Cd2SnO4 [No. 55], neutral interstitial aluminum, 28 atoms per supercell, pure elements as reference
functional: r2SCAN
formation energy: 1.25 eV

Co3Sn7 [No. 229], neutral vacancy on the cobalt sublattice, Co-rich limit, 40-atom supercell
functional: LDA
remark: doubtful: it includes the strain energy of another functional's geometry
formation energy: 1.03 eV

YSc5S6 [C2/m], neutral N interstitial, 36-atom cell, from the pure elements
functional: PET-OMAD-S (machine-learned potential)
formation energy: 0.69 eV

HgZn2STe2 [No. 156], neutral vacancy on the mercury sublattice, 24 atoms per supercell, pure elements as reference
functional: r2SCAN+D3(BJ)-ATM+SOC
remark: doubtful: it includes the strain energy of another functional's geometry
formation energy: 0.85 eV

Zn7Al [Fm-3m], neutral Al vacancy, 32-atom cell, Al-rich
functional: r2SCAN+D3(BJ)
remark: doubtful
formation energy: 0.53 eV

CaLa5S8 [I-4], neutral S vacancy (site 1 of 2), 28-atom cell, from the pure elements
functional: r2SCAN+SOC
remark: doubtful: it includes the strain energy of another functional's geometry
formation energy: 4.51 eV

Ta3Pd7Au2 [No. 139], neutral gold-on-palladium antisite (next to 2 Au, 6 Pd and 4 Ta), 24 atoms per supercell, pure elements as reference
functional: PBEsol
formation energy: 0.76 eV

Mo3Rh5 [Amm2], neutral Mo vacancy (site 2 of 3), 32-atom cell, Mo-rich
functional: MACE-MPA-0 (machine-learned potential)
formation energy: 2.12 eV

Ti3SiO8 [No. 8], neutral vacancy on the titanium sublattice (4-fold site), 36 atoms per supercell, pure elements as reference
functional: r2SCAN
formation energy: 15.54 eV

Ga2B5N6As [Cm], neutral N vacancy (site 4 of 6), 42-atom cell, from the pure elements
functional: HSE06
remark: doubtful: it includes the strain energy of another functional's geometry
formation energy: 2.90 eV

CaAu6Si2 [No. 123], neutral vacancy on the silicon sublattice, 36 atoms per supercell, pure elements as reference
functional: optB88-vdW
remark: doubtful: it includes the strain energy of another functional's geometry
formation energy: 0.83 eV

Mg7Au [No. 225], neutral interstitial oxygen, Au-rich limit, 64-atom supercell
functional: r2SCAN+D3(BJ)-ATM
remark: doubtful
formation energy: -5.03 eV

La2PTe [No. 166], neutral interstitial hydrogen, 28 atoms per supercell, pure elements as reference
functional: HSE06
remark: doubtful: it includes the strain energy of another functional's geometry
formation energy: -0.13 eV

Ag2RhBr6 [No. 162], neutral interstitial oxygen, 27 atoms per supercell, pure elements as reference
functional: OFR2
remark: doubtful: it includes the strain energy of another functional's geometry
formation energy: 0.58 eV

HfCoSn [No. 190], neutral tin-on-cobalt antisite (10-fold site), 36 atoms per supercell, pure elements as reference
functional: optB86b-vdW
remark: doubtful: it includes the strain energy of another functional's geometry
formation energy: 2.05 eV

PuB2C [No. 166], neutral vacancy on the plutonium sublattice (15-fold site), 24 atoms per supercell, pure elements as reference
functional: LDA
remark: doubtful: it includes the strain energy of another functional's geometry
formation energy: 4.96 eV

Ti3AlC [No. 63], neutral vacancy on the aluminum sublattice, 30 atoms per supercell, pure elements as reference
functional: HSE06
remark: doubtful: it includes the strain energy of another functional's geometry
formation energy: 3.14 eV

FePtPdNi [Amm2], neutral Ni vacancy (site 1 of 2), 32-atom cell, from the pure elements
functional: BEEF-vdW
remark: doubtful: it includes the strain energy of another functional's geometry
formation energy: 1.25 eV

BaFeNiP2 [No. 5], neutral vacancy on the barium sublattice, 30 atoms per supercell, pure elements as reference
functional: r2SCAN+rVV10
remark: doubtful: it includes the strain energy of another functional's geometry
formation energy: 3.48 eV

Sc2HfTaC4 [No. 10], neutral scandium-on-hafnium antisite, 32 atoms per supercell, pure elements as reference
functional: AM05
remark: doubtful: it includes the strain energy of another functional's geometry
formation energy: 1.55 eV

HfPd2Cu [P4/mmm], neutral Cu vacancy, 32-atom cell, from the pure elements
functional: r2SCAN
formation energy: 0.76 eV

Y2Au4Zn5 [No. 69], neutral vacancy on the zinc sublattice (site 1 of 3), 33 atoms per supercell, pure elements as reference
functional: r2SCAN
formation energy: 1.11 eV

RbAmCO5 [No. 194], neutral vacancy on the oxygen sublattice (3-fold site), 48 atoms per supercell, pure elements as reference
functional: HSE06
remark: doubtful: it includes the strain energy of another functional's geometry
formation energy: 4.61 eV

Ge7Si9 [Cm], neutral Si vacancy (site 3 of 9), 48-atom cell, Si-rich
functional: PBEsol
remark: doubtful
formation energy: 2.86 eV

AgCu8In3 [No. 156], neutral vacancy on the indium sublattice (next to 12 Cu and 4 In), 36 atoms per supercell, pure elements as reference
functional: PET-OMAD-S (machine-learned potential)
formation energy: 1.14 eV

BaGa2Se2Te2 [Cccm], neutral Ba vacancy, 42-atom cell, from the pure elements
functional: PBEsol
formation energy: 6.14 eV

ScHfCuGa [F-43m], neutral Ga-on-Sc antisite, 32-atom cell, from the pure elements
functional: PET-OMat-S (machine-learned potential)
formation energy: 0.77 eV

Sr5Pd2Sn [Fmmm], neutral Sn-on-Pd antisite, 32-atom cell, from the pure elements
functional: LDA
remark: doubtful: it includes the strain energy of another functional's geometry
formation energy: -0.42 eV

RbBeI3 [No. 12], neutral vacancy on the rubidium sublattice, 30 atoms per supercell, pure elements as reference
functional: r2SCAN
formation energy: 4.48 eV

Ti2RhPtGa2 [No. 187], neutral vacancy on the titanium sublattice, 36 atoms per supercell, pure elements as reference
functional: OFR2
remark: doubtful: it includes the strain energy of another functional's geometry
formation energy: 2.37 eV

Mn2Rh9Cu [No. 123], neutral vacancy on the rhodium sublattice (site 3 of 4), 48 atoms per supercell, pure elements as reference
functional: r2SCAN
formation energy: 1.70 eV

V2CoGa [No. 123], neutral vacancy on the gallium sublattice, 32 atoms per supercell, pure elements as reference
functional: r2SCAN+rVV10
formation energy: 3.38 eV